DFT results

interface between hafnium and zinc sulfide (110) / r2SCAN with HSE06 band edges (remark: this method failed a lab check: a barrier's change between two contacts on one III–V crystal; this method failed a lab check: a barrier's change between two nitrides or other such compounds on Si or Ge) / Schottky barrier to the conduction band 0.85 eV / Schottky barrier to the valence band 2.50 eV
1L gallium telluride on a zirconium silicon selenide electrode / r2SCAN+rVV10 with HSE06 band edges (remark: this method failed a lab check: a barrier's change between two contacts, against spectra) / Schottky barrier to the conduction band 1.343 eV / Schottky barrier to the valence band 0.779 eV